Calculated properties

HSE06+D3(BJ)//r²SCAN+rVV10 gives a 2-atom Ru cluster on α-cristobalite SiO2(101) with 4.9 Si-CH3 per nm² (unreacted with the surface) (remark: the same calculation in r2SCAN+rVV10 missed its lab check; may include a change of the surface itself; rests on an intact structure that is metastable against reacting with the surface; its magnetic state differs between methods; the flat form isn't level) an energy of the heaped or upright form less the flat-lying form of -0.15 eV. r²SCAN+rVV10 predicts that free-standing h-BN monolayer with one B vacancy and one Al adatom, at 4% biaxial tensile strain (remark: not checked against measurements; the atom falls into the opening, which then holds it; leaving the opening costs more) has a barrier to pass through the sheet from where it lands of 0.00 eV. hybrid DFT (HSE06) predicts that Zn on Si's site next to a vacancy of Si in diamond cubic Si (space group Fd-3m) (charge -2, spin 1, about C3v symmetry, nucleus: Si with 4 Si at 2.35 to 2.37 Å, 2.37 Å from the atom with the most spin, mean of 6 alike) (remark: rough, as it's sensitive to the k-mesh; the isotropic part lacks core polarization) has an isotropic ²⁹Si hyperfine coupling a of -8.16 MHz and an axial ²⁹Si hyperfine coupling b (A∥ = a + 2b) of -2.10 MHz. r²SCAN+rVV10//rev-vdW-DF2 gives MoBr2 on Si-terminated Mo3Si(110) (remark: the same calculation in rev-vdW-DF2 missed its lab check) a formation energy (against Mo(s), HBr(g) and H2(g)) of -2.55 eV. rev-vdW-DF2//r²SCAN+rVV10 gives the reaction [S]* + Hf(NMe2)4 → NMe2* + [S]Hf(NMe2)3* (Hf(NMe2)4 = tetrakis(dimethylamido)hafnium) at a full inhibitor layer of butanethiol (bound by BuSH → C4H9* + S* + ½ H2; 2.7 per nm²) on bare W(110) (1.48 nm² cell) (remark: not checked against measurements; the separated products may be too high) a reaction energy (from the separated reactants to the separated products) of 3.53 eV. DD-r²SCAN gives N on O's site in Cu2O (space group Pn-3m) (in its lowest form at each charge) (remark: not checked against measurements) a transition level above valence band (+1/0) of 0.08 eV, a pressure coefficient of the transition level's height above the valence band (+1/0) of 0 meV/GPa and a pressure coefficient of the transition level's depth below the conduction band (+1/0) of 21 meV/GPa. DD-r²SCAN gives a pair made of an oxygen-site vacancy and an oxygen-site vacancy (V(O)–V(O)) in ZnO (total magnetic moment 1 μB for q = +3 and 0 μB for q = +2) (remark: one charge is never the lowest (negative U); the pair isn't bound at some charges; such values missed their lab check) a vertical emission energy if radiative (electron capture at charge +3) of 1.26 eV and a vertical photoionization energy (hole release from charge +3) of 2.09 eV. rev-vdW-DF2//r²SCAN+rVV10 gives the reaction Ni* + 2 Cl* + Hhfac(g) → Ni vacancy + NiCl(hfac)(g) + HCl(g) at a top Ni atom (originally bonded to 5 Cl) on NiCl2(10-14) (1.44 nm² cell) (remark: r2SCAN+rVV10 missed its lab check on which materials etch) an overall reaction energy per atom removed of 2.64 eV.